ScTi3N4 (Pm-3m), -1% (001) biaxial strain by GFN1-xTB (tight binding) -> strain energy E_s 1.542 meV per atom, average in-plane normal stress (+ tensile, − compressive) -3.313 GPa
ordered In0.4Ga0.6Sb (Imm2), -3.6% [100] uniaxial strain by DFT (r2SCAN) -> strain energy E_s 10.17 meV per atom, longitudinal stress in uniaxial tension (+) or compression (−) -2.910 GPa
tsumoite (bismuth monotelluride), ε_biax = +1.6% in the (0001) plane, all other strains zero by GFN1-xTB (tight binding) -> strain energy E_s 6.919 meV per atom, average in-plane normal stress (+ tensile, − compressive) 2.113 GPa
Pb6S5Se (C2/m), -1.5% (001) biaxial strain by PET-OMat-S (machine-learned potential) -> strain energy E_s 2.971 meV per atom, average in-plane normal stress (+ tensile, − compressive) -1.179 GPa
Li6MgCl8 (Fm-3m), -0.75% biaxial strain in the (110) plane by DFT (LDA) -> strain energy E_s 0.676 meV per atom, average in-plane normal stress (+ tensile, − compressive) -0.591 GPa
InGa2N3 (P3m1), strained +2.25% in shear between [11-20] and [0001] by GFN1-xTB (tight binding) -> strain energy E_s 0.745 meV per atom, τ 0.746 GPa
MgCo3O4 (P2/m), -1.2% uniaxial strain along [010] by PET-OMat-S (machine-learned potential) (remark: doubtful) -> strain energy E_s 0.955 meV per atom, longitudinal stress in uniaxial tension (+) or compression (−) -2.624 GPa
ordered HgS0.5Se0.25Te0.25 (P3m1), -3% (11-20) biaxial strain by DFT (PBE) -> strain energy E_s 9.541 meV per atom, average in-plane normal stress (+ tensile, − compressive) -1.601 GPa
ordered Ga0.5Al0.5P0.75As0.25 (Pm), +1.2% [100] uniaxial strain by PET-MAD-S 1.6 (machine-learned potential) -> strain energy E_s 1.132 meV per atom, longitudinal stress in uniaxial tension (+) or compression (−) 1.437 GPa
K2Li3GaO4 (P2_1/c), -1.6% (001) biaxial strain by PET-OMat-S+D3(BJ) (machine-learned potential) -> strain energy E_s 2.595 meV per atom, average in-plane normal stress (+ tensile, − compressive) -2.221 GPa
ordered Sc0.75In0.25N (C2/m), ε_biax = -3% in the (001) plane, all other strains zero by DFT (PBE) (remark: doubtful) -> strain energy E_s 34.42 meV per atom
ordered GaP0.2As0.8 (I-4), +1.5% (001) biaxial strain by WC -> strain energy E_s 3.531 meV per atom, average in-plane normal stress (+ tensile, − compressive) 1.666 GPa
ordered Hf0.5Zr0.25Ti0.25O2 (C222), ε_biax = +3.6% in the (001) plane, all other strains zero by PET-OMAD-S (machine-learned potential) -> strain energy E_s 38.79 meV per atom, average in-plane normal stress (+ tensile, − compressive) 12.16 GPa
wurtzite boron arsenide, ε_biax = +2.4% in the (0001) plane, all other strains zero by GFN1-xTB (tight binding) -> strain energy E_s 18.50 meV per atom, average in-plane normal stress (+ tensile, − compressive) 8.925 GPa
GeSi2N4 (P2_1/m), -3.6% (001) biaxial strain by DFT (PBEsol) (remark: doubtful) -> strain energy E_s 40.58 meV per atom
ordered Mg0.25Zn0.75O (P3m1), -2.4% (0001) biaxial strain by SevenNet-0 (machine-learned potential) -> strain energy E_s 9.629 meV per atom, average in-plane normal stress (+ tensile, − compressive) -5.321 GPa
HfNi12Ga3 (P4/mmm), ε_biax = +2% in the (001) plane, all other strains zero by PET-OMat-S (machine-learned potential) -> strain energy E_s 10.77 meV per atom, average in-plane normal stress (+ tensile, − compressive) 6.995 GPa
ordered TiTa0.5Nb0.5Co4 (R3m), +3% [11-20] uniaxial strain by MACE-MPA-0 (machine-learned potential) -> strain energy E_s 6.905 meV per atom, longitudinal stress in uniaxial tension (+) or compression (−) 5.841 GPa
layered LCO, +1.5% [0001] uniaxial strain by DFT (LDA) -> strain energy E_s 1.044 meV per atom, longitudinal stress in uniaxial tension (+) or compression (−) 3.016 GPa
fcc cobalt, -0.5% (110) biaxial strain by MEAM (force field) -> strain energy E_s 0.614 meV per atom, average in-plane normal stress (+ tensile, − compressive) -1.786 GPa
wurtzite ZnS (P63mc), +1.5% biaxial strain in the (10-10) plane by PET-MAD-S 1.6 (machine-learned potential) -> strain energy E_s 3.805 meV per atom, average in-plane normal stress (+ tensile, − compressive) 2.014 GPa
CdZnGeO4 (Imma), +1.5% biaxial strain in the (010) plane by DFT (PBEsol) -> strain energy E_s 3.656 meV per atom, average in-plane normal stress (+ tensile, − compressive) 3.525 GPa
ordered W0.25Mo0.75Te2 (Imm2), uniaxially strained by +3.6% along [001], zero transverse strain by rev-vdW-DF2 (remark: doubtful) -> strain energy E_s 11.78 meV per atom
GeBi2Se2Te2, sheet, -1% uniaxial strain in its plane, at right angles to a shortest lattice vector by optB88-vdW -> strain energy E_s 0.539 meV per atom, 2D uniaxial stress σ (positive in tension) -0.784 N/m